Simulation summary

amorphous InGaZnO4 (cooled at 3 K/ps), O atom (bonded to 1 In and 2 Ga; 3.90 Å from the defect) at interstitial H (charge -1; as a hydroxyl; nearest metals Ga at 2.4 Å, In at 2.5 Å, Zn at 2.6 Å, In at 2.6 Å and Ga at 3.5 Å)
functional: r2SCAN
remark: such values missed their lab check; a learned potential made the glass; metals trap two of the electrons, and in HSE06 such forms are almost never as stable as charge +1; includes a lasting rearrangement of the glass
¹⁷O quadrupole coupling C_Q (eQV_zz/h): 4.36 MHz
asymmetry parameter η of the electric field gradient tensor: 0.87